Relaxed structures from a DFT study of a Ge vacancy near the interface of HfO2/SiO2 on Si0.5Ge0.5(001) strained to Si

They can include metastable forms and reference structures, such as a clean host or a free molecule. Learned potentials proposed many of the starting structures, and made any amorphous part.

A periodic cell (Ge79H8Hf66O260Si164, charge +1, net moment 1 μB), relaxed in HSE06:
577
Lattice="10.8885 10.8885 0 -10.8885 10.8885 0 1.0953 -0.3708 38.3968" pbc="T T T"
O -8.048 13.591 0.046
O 2.848 13.583 0.045
O -2.566 8.063 0.109
O -2.576 18.972 0.092
Si 1.964 7.021 0.248
Si -1.432 9.223 0.165
Si -6.866 14.706 0.18
Si 4.026 14.702 0.185
Si 1.962 17.909 0.246
Si -1.433 20.121 0.156
Si 1.588 1.695 0.284
Si -6.862 9.407 0.261
Si 4.027 9.408 0.257
Si 1.593 12.58 0.285
Si -3.681 6.919 0.373
Si -3.42 12.654 0.446
Si -3.681 17.819 0.359
Si -1.795 3.576 0.474
Si 7.465 12.653 0.451
Si -1.788 14.465 0.465
Si 0.201 8.064 1.464
Ge 5.594 8.186 1.549
Si -8.072 10.943 1.527
Si 2.824 10.942 1.531
Si 0.196 18.955 1.455
Si 3.006 5.446 1.588
Ge -5.296 8.182 1.554
Si -2.432 10.884 1.584
Si 8.456 10.886 1.588
Si -5.255 13.597 1.565
Si 5.633 13.592 1.576
Si 3.004 16.331 1.585
Ge 0.055 2.754 1.692
Si -2.599 5.358 1.731
Ge 0.06 13.643 1.686
Si -2.593 16.259 1.703
Ge -9.369 9.474 2.908
Ge 1.535 9.471 2.912
Si -6.649 12.232 2.929
Si 4.244 12.226 2.942
Si -1.137 17.639 2.948
Ge 1.532 4.158 2.992
Si -1.13 6.746 2.959
Ge -6.597 6.796 3.041
Ge 4.299 6.802 3.038
Ge -3.888 9.559 2.965
Ge 7 9.557 2.968
Ge 1.534 15.043 2.993
Ge -1.161 1.277 3.126
Ge -1.153 12.166 3.116
Ge -3.978 14.941 3.083
Ge 6.904 14.919 3.113
Si -2.515 8.123 4.315
Si -7.992 13.593 4.322
Si 2.901 13.594 4.329
Si -2.516 19.01 4.319
Si 0.158 5.447 4.437
Si -7.988 8.181 4.381
Si 2.914 8.181 4.391
Si -5.323 10.873 4.359
Si 5.572 10.867 4.379
Si -2.546 13.583 4.431
Si 0.149 16.337 4.423
Si -2.553 2.67 4.469
Ge -5.286 5.446 4.522
Ge 5.612 5.448 4.511
Ge -10.656 10.797 4.472
Ge 0.242 10.799 4.464
Ge 1.59 1.368 5.819
Si -1.188 4.058 5.809
Ge 4.168 4.059 5.813
Ge -3.841 6.831 5.842
Ge 1.572 6.797 5.794
Ge 7.049 6.828 5.848
Si -6.635 9.514 5.787
Ge -1.219 9.462 5.804
Si 4.268 9.507 5.811
Ge 9.652 9.462 5.817
Ge -3.924 12.202 5.772
Ge 1.602 12.25 5.823
Ge 6.966 12.16 5.83
Si -1.186 14.948 5.801
Ge 4.163 14.937 5.836
Ge 1.546 17.686 5.783
Si 0.141 2.693 7.198
Si -2.508 5.412 7.22
Si 2.904 5.456 7.245
Ge 0.176 8.125 7.235
Si 5.61 8.148 7.236
Si -5.29 8.164 7.2
Si -7.956 10.867 7.205
Si -2.552 10.867 7.183
Si 2.943 10.866 7.223
Ge -5.297 13.583 7.187
Si 0.149 13.585 7.198
Ge 5.6 13.584 7.217
Si -2.511 16.287 7.222
Si 2.875 16.361 7.237
Ge 0.165 19.017 7.24
Si 8.335 10.808 7.269
Ge -3.905 4.078 8.623
Ge 1.52 4.074 8.584
Si -6.627 6.793 8.602
Si 4.292 6.773 8.637
Ge -9.339 9.528 8.622
Ge -3.881 9.503 8.594
Ge 1.563 9.519 8.629
Ge -6.647 12.239 8.64
Si -1.192 12.206 8.565
Si 9.678 12.217 8.59
Ge 1.535 14.937 8.605
Ge -3.925 14.958 8.612
Ge -1.207 6.779 8.668
Ge 7.017 9.396 8.72
Ge 4.258 12.222 8.669
Ge -1.22 17.656 8.675
Si 2.896 2.763 9.994
Si 2.941 8.129 10.007
Si -7.945 8.161 9.994
Si 0.096 10.842 9.982
Si 10.979 10.837 9.978
Ge -5.226 10.884 10.031
Si -2.591 13.523 9.963
Si 8.329 13.556 9.994
Si 2.937 13.668 10.042
Si 5.588 16.322 10.006
Ge 0.176 5.411 10.078
Si 5.611 5.392 10.071
Si -2.547 8.175 10.054
Ge 5.676 10.867 10.086
Ge 0.182 16.339 10.101
Si 8.35 7.996 10.236
Ge 1.526 1.329 11.256
Ge 1.528 12.222 11.255
Ge -1.286 4.049 11.425
Si 4.24 4.073 11.433
Ge -3.929 6.786 11.404
Ge 4.314 9.444 11.44
Ge -6.589 9.508 11.426
Ge -1.237 14.853 11.358
Ge 1.574 6.828 11.455
Si -1.224 9.529 11.462
Si 9.669 9.514 11.467
Ge -3.884 12.245 11.51
Ge 7.028 12.255 11.532
Si 4.3 14.993 11.466
Ge 1.598 17.743 11.46
Ge -3.842 17.329 11.729
Ge 0.138 2.614 12.705
Si 2.913 10.928 12.694
Si -7.908 11.019 12.662
Si -2.608 5.447 12.838
Si 2.964 5.486 12.841
Si 0.139 8.17 12.818
Ge 0.138 13.509 12.799
Si -5.226 13.71 12.846
Si 2.995 16.403 12.837
Si 0.2 19.125 12.812
Ge -5.217 8.165 12.918
Si -2.562 10.832 12.936
Si 8.334 10.817 12.941
Si 5.613 13.623 12.901
Ge 5.685 8.087 12.994
Si -3.771 15.318 13.838
Ge 1.524 4.055 14.007
Ge -9.225 9.644 14.042
Ge 1.564 14.983 14.025
Ge 1.565 9.592 14.074
Si -1.217 6.805 14.173
Si 4.225 12.194 14.168
Si -6.586 12.267 14.183
Si -1.168 17.83 14.18
Ge -1.215 12.191 14.33
Ge 9.744 12.161 14.272
Ge 6.947 15 14.339
Ge 4.168 6.846 14.447
Ge 4.211 17.785 14.399
Ge -3.86 9.508 14.485
Ge 7.017 9.523 14.499
Si -0.008 5.207 15.348
Si -2.257 14.078 15.338
Si 0.009 16.18 15.297
Si 2.635 2.523 15.373
Si 2.627 13.4 15.387
Si 0.562 0.197 15.518
Si -2.198 2.964 15.508
Si 5.96 5.742 15.549
Si -7.605 8.818 15.546
Si 5.036 10.437 15.527
Si -5.81 10.471 15.523
Si 3.236 8.786 15.56
Si 0.518 11.095 15.562
Si -5.049 5.776 15.678
Si -2.632 7.824 15.786
Si 8.272 7.877 15.8
O 1.59 1.395 15.919
O -1.089 4.098 15.942
O 1.537 12.31 15.919
O -1.089 15.088 15.876
O -3.828 6.769 16.101
O 7.076 6.804 16.068
H 0.749 5.856 16.438
H 0.742 16.823 16.41
O 3.058 3.346 16.701
O -3.039 13.512 16.657
O 3.105 14.18 16.723
O 8.162 13.093 16.846
O 5.433 5.068 16.925
H -5.543 10.93 16.915
H 5.294 10.909 16.917
O 0.325 21.158 16.914
O -8.371 8.707 17.014
O 2.491 8.685 17.036
O 0.328 10.294 16.97
O 5.112 16.324 17.084
O -1.935 8.088 17.251
O -1.936 18.973 17.279
Si 1.301 9.38 17.917
Si 1.312 20.283 17.879
Si 2.596 3.437 18.248
O 6.484 14.461 18.221
O -0.847 5.929 18.317
Si -3.043 13.622 18.286
Si 7.866 13.629 18.345
Si 2.608 14.26 18.265
O 1.089 14.871 18.34
O -0.809 16.812 18.311
O 1.072 4.019 18.365
Si -1.084 7.514 18.524
Si -5.523 15.498 18.469
Si 5.317 15.545 18.476
Si -1.053 18.397 18.527
O 0.353 8.251 18.567
O -4.468 14.293 18.646
O 0.38 19.149 18.55
O -1.635 14.348 18.687
O -1.651 3.494 18.801
O 3.814 4.326 18.875
O 2.678 12.78 18.877
O -8.183 12.857 18.889
Si -0.368 15.367 18.925
Si -0.376 4.512 18.967
O -8.897 10.316 19.014
O 3.83 15.089 18.959
O 2.002 10.254 19.072
O -3.197 12.22 19.061
O 7.459 12.425 19.311
O -4.944 5.579 19.642
O 5.949 5.663 19.56
Si -8.789 11.71 19.838
O -1.863 7.771 19.946
Si 2.092 11.664 19.871
O -1.833 18.644 19.948
O 0.599 1.329 20.211
O -4.178 10.062 20.235
O 0.585 12.167 20.217
O 6.704 10.095 20.298
O -0.149 4.742 20.534
Si -3.303 11.425 20.474
O -0.17 15.563 20.5
Si 7.569 11.452 20.583
O 9.17 11.18 20.735
O -1.731 11.131 20.803
Si -4.482 16.128 21.074
Si -4.481 5.199 21.151
O -7.915 11.523 21.17
O 2.968 11.517 21.207
Si -0.467 1.065 21.371
O -3.039 4.541 21.403
Si -0.474 11.927 21.388
O -3.04 15.472 21.359
Si -1.668 8.01 21.545
Si -1.656 18.894 21.546
Hf -4.855 8.81 21.584
Hf 6.029 8.827 21.63
O -5.592 15.106 21.708
O -4.479 6.675 21.836
O 6.406 6.697 21.802
O -3.832 12.144 21.821
O 5.306 15.06 21.781
O -0.498 8.956 21.933
O -0.495 19.857 21.92
O 3.269 5.797 21.985
O 7.128 12.097 21.983
O 3.284 16.671 21.991
Hf -1.158 15.363 22.136
O -0.835 2.439 22.221
Hf -1.151 4.49 22.155
O -6.694 8.25 22.197
O 4.183 8.261 22.202
O -0.831 13.315 22.216
O -1.557 6.595 22.384
O -3.013 8.587 22.355
O 7.89 8.578 22.361
O -1.533 17.479 22.384
O 2.883 3.186 22.477
Si 3.917 4.408 22.497
O 1.588 7.737 22.473
O 2.877 14.064 22.513
Si 3.914 15.283 22.533
O 1.596 18.623 22.457
O 0.185 0.306 22.645
Si 3.047 7.223 22.694
O 0.188 11.184 22.665
Si 3.053 18.103 22.689
O -5.424 10.277 22.851
O 5.438 10.29 22.91
Hf 3.172 11.949 23.127
Hf -7.73 11.964 23.084
Hf 0.736 20.151 23.438
O 0.417 4.836 23.469
Hf 0.727 9.257 23.457
O 0.412 15.71 23.454
O -8.257 9.992 23.578
O 2.624 9.981 23.615
Hf -3.284 17.539 23.633
Hf -3.284 6.667 23.659
Hf -4.274 11.78 23.756
Hf 6.61 11.758 23.868
O -5.966 12.848 23.855
O 4.927 12.857 23.911
O 1.609 1.859 24.026
O 1.609 12.729 24.051
O -4.392 15.916 24.135
O 3.877 4.63 24.154
O -4.388 5.039 24.153
O 3.865 15.523 24.182
O -2.009 15.769 24.247
Hf -0.424 1.572 24.269
O -2.005 4.891 24.268
Hf -0.424 12.452 24.277
O -2.461 12.891 24.274
O 8.436 12.901 24.337
O 3.38 7.238 24.366
O -4.976 7.637 24.381
O 5.911 7.629 24.355
Hf -6.404 9.229 24.424
O 3.381 18.13 24.358
Hf 1.878 3.863 24.49
Hf 4.474 9.216 24.454
Hf 1.867 14.743 24.497
O 0.604 7.849 24.987
O 10.676 10.64 25.048
Hf -0.438 16.944 25.034
O 0.601 18.743 24.965
Hf -0.433 6.053 25.058
O -2.124 7.464 25.11
O -0.22 10.632 25.058
O -2.137 18.341 25.093
O -4.63 10.204 25.161
O 6.25 10.173 25.226
Hf 5.073 5.939 25.307
Hf -3.365 14.512 25.325
Hf 7.528 14.523 25.345
Hf 5.071 16.836 25.318
O -7.149 11.249 25.368
O 3.743 11.247 25.392
O 0.147 3.092 25.576
O 0.138 13.979 25.58
O 1.408 5.506 25.778
O -4.284 12.594 25.801
O 1.403 16.401 25.762
O 6.605 12.588 25.864
Hf -6.317 13.092 26.006
Hf 4.568 13.105 26.044
O 2.75 3.029 26.198
O 2.739 13.918 26.213
O -5.275 14.916 26.244
Hf 2.189 7.337 26.335
O -7.15 8.805 26.324
O 5.614 14.923 26.259
Hf 2.184 18.232 26.32
O 3.742 8.797 26.352
O 6.728 6.285 26.644
O -4.157 6.289 26.657
O 3.787 6.046 26.826
O -2.245 9.78 26.832
O 8.644 9.784 26.837
O 3.779 16.943 26.828
O -1.072 6.014 26.933
O -1.07 16.903 26.914
Hf -4.025 10.668 27.031
Hf -2.555 7.6 27.109
Hf 8.333 7.593 27.096
Hf -0.327 10.441 27.111
Hf 10.562 10.451 27.103
Hf 6.862 10.657 27.087
O 1.492 0.795 27.171
O -2.873 3.774 27.24
O 1.315 9.137 27.198
Hf -7.835 10.491 27.222
Hf 3.052 10.49 27.239
O 1.489 11.679 27.179
O -2.875 14.653 27.22
O 1.311 20.029 27.186
O -0.925 1.478 27.363
O -0.929 12.358 27.355
Hf 0.969 2.732 27.473
Hf 0.966 13.616 27.48
O -6.161 11.804 27.648
O 4.721 11.806 27.677
O 6.547 8.834 27.888
O -4.36 8.859 27.867
Hf -4.348 4.938 28.226
Hf -4.348 15.817 28.209
O -0.882 7.949 28.347
O -0.884 18.832 28.339
O 1.976 6.916 28.389
O 1.965 17.806 28.38
O -0.469 3.93 28.526
O -3.603 12.044 28.473
O 7.295 12.042 28.511
O -0.477 14.814 28.518
O 2.275 3.797 28.634
O 2.27 14.692 28.639
Hf -1.989 13.396 28.693
Hf 8.906 13.403 28.705
Hf 3.412 5.481 28.81
O -5.948 14.582 28.785
O 4.94 14.582 28.792
Hf 3.403 16.379 28.811
O -2.833 6.191 28.874
O -2.831 17.069 28.859
Hf -0.901 5.872 29.072
Hf -0.899 16.76 29.059
O -5.645 6.42 29.161
O 5.251 6.408 29.163
O -8.081 9.73 29.183
O 2.801 9.733 29.201
O -0.232 10.342 29.19
O 10.654 10.342 29.184
Hf 0.864 8.522 29.302
Hf 0.86 19.412 29.292
Hf -5.263 12.777 29.514
Hf 5.629 12.786 29.528
O 0.95 1.881 29.68
Hf 5.805 8.341 29.714
Hf -5.09 8.361 29.7
O 0.955 12.771 29.681
O -3.562 14.359 29.725
O 7.328 14.366 29.738
O -5.455 10.507 29.97
O 5.439 10.492 29.969
O -7.131 12.409 30.208
O 3.766 12.408 30.226
O 0.208 6.945 30.437
O 0.204 17.837 30.431
Hf 2.387 2.982 30.517
Hf 2.392 13.873 30.52
O -1.596 12.76 30.58
O 9.297 12.767 30.592
O 2.925 5.117 30.693
O -3.486 8.23 30.693
O 7.412 8.213 30.703
O 2.928 16.009 30.695
Hf -7.253 10.38 30.838
Hf 3.648 10.377 30.846
Hf 0.036 11.385 30.903
Hf 10.923 11.383 30.9
O -1.316 4.65 31.088
O -1.316 15.534 31.085
O -6.44 8.499 31.213
O 4.451 8.49 31.222
O 0.926 9.364 31.21
O 0.936 20.255 31.201
O -5.003 13.387 31.565
O 5.889 13.39 31.577
Hf -2.93 14.131 31.714
Hf 7.961 14.132 31.727
O 1.978 0.854 31.92
O 1.977 11.739 31.925
O 1.101 3.695 31.984
O 1.103 14.584 31.982
Si -0.27 4.496 32.297
Si -3.145 8.416 32.258
Si 7.749 8.409 32.267
Si -0.269 15.384 32.295
O 3.546 3.397 32.377
O -3.775 4.921 32.432
O 3.547 14.288 32.382
O -3.78 15.808 32.419
O -1.687 7.853 32.516
Hf 0.301 7.87 32.468
O -1.681 18.739 32.526
Hf 0.306 18.759 32.462
O 2.432 7.221 32.586
O -3.39 9.96 32.641
O 7.5 9.954 32.646
O -0.975 10.993 32.598
O 9.915 10.985 32.596
O 2.433 18.111 32.581
Hf 2.551 5.194 32.774
Si -6.028 13.493 32.834
Si 4.86 13.495 32.842
Hf 2.551 16.084 32.775
O 0.385 5.816 32.941
O 0.388 16.706 32.934
O -7.644 9.846 33.018
O 3.25 9.845 33.022
O -3.037 12.603 32.957
O 7.853 12.597 32.962
O -4.343 7.595 33.081
O 6.548 7.591 33.088
Si -2.443 11.142 33.245
Si 8.448 11.136 33.248
O -6.611 12.016 33.203
O 4.278 12.018 33.209
O 4.769 5.958 33.27
Hf -6.795 7.962 33.277
Hf 4.092 7.958 33.284
Si -8.116 11.367 33.309
Si 2.773 11.365 33.312
O 4.769 16.85 33.269
O -1.064 3.574 33.407
Si -4.473 5.948 33.427
Si 6.416 5.942 33.422
O -1.059 14.464 33.409
O -5.441 14.197 34.184
O 5.448 14.199 34.191
O 0.314 8.701 34.275
O 0.323 19.591 34.269
O 1.947 0.778 34.627
O 1.949 11.662 34.631
O 2.478 5.204 34.737
O 2.476 16.097 34.737
O -3.678 5.85 34.85
O -3.668 16.727 34.84
O 8.303 10.949 34.872
O -2.59 10.954 34.868
Si -0.867 3.418 35.065
O 3.456 7.617 35.145
Si -0.863 14.307 35.065
O 3.459 18.509 35.14
O 0.651 2.866 35.436
O 0.654 13.751 35.436
O -1.226 4.894 35.601
O -1.6 7.442 35.606
O -2.058 13.381 35.595
O 8.829 13.379 35.597
O -1.218 15.783 35.604
O -1.594 18.331 35.596
O 3.512 2.511 35.678
Si -0.105 8.115 35.707
O 3.513 13.399 35.682
Si -5.754 13.663 35.707
Si 5.137 13.661 35.712
Si -0.1 19.009 35.701
Si 1.984 1.929 35.775
Si -2.373 6.036 35.808
Si 2.483 6.451 35.758
O -4.659 12.448 35.83
O 6.229 12.442 35.83
Si 1.986 12.814 35.777
Si -2.367 16.926 35.799
Si 2.486 17.345 35.756
Si -3.049 12.123 35.878
Si 7.84 12.119 35.88
O 0.977 6.972 36.06
O 0.982 17.868 36.062
O -0.057 9.174 36.975
O -5.431 14.639 36.979
O 5.464 14.635 36.985
O -0.056 20.072 36.966
O 1.901 1.208 37.226
O 2.899 5.877 37.226
O 1.905 12.091 37.227
O 2.903 16.767 37.223
O -2.976 5.929 37.314
O -2.981 16.829 37.301
H -5.163 9.592 37.42
H 5.721 9.594 37.413
O -2.741 11.659 37.387
O 8.144 11.659 37.39
H -0.239 3.649 37.542
H -0.226 14.523 37.531
O -6.889 7.922 38.249
O 3.999 7.924 38.248
